DFT results

| compound | space group | method | V/N [Å³ per atom] |
|---|---|---|---|
| monoclinic Cs₃SrPu₂O₉ | Cm | r²SCAN+U | 17.9 |
| orthorhombic Sr₄Zn₃In | Pmm2 | r2SCAN | 32.5 |